Ag11Pd4K3 (P6/mmm, hexagonal); r2SCAN; theoretical density 7.64 g/cm3; cohesive energy 2.83 eV atom⁻¹; DOS at EF 0.234 per eV per atom